Simulation summary

- WC-type NbN [P-6m2, #187]: PBE (remark: without LO-TO splitting) top optical phonon 521 cm⁻¹
- tetragonal Cs<sub>3</sub>CdCl<sub>5</sub> (cesium cadmium chloride) [I4/mcm, #140]: SevenNet-l3i5+D3(BJ) (machine-learned potential) shear modulus (Hill average) 6.66 GPa, Young's modulus (Hill average) 16.96 GPa, elastic constant C11 18.80 GPa, elastic constant C12 7.35 GPa, elastic constant C13 10.28 GPa, elastic constant C33 18.86 GPa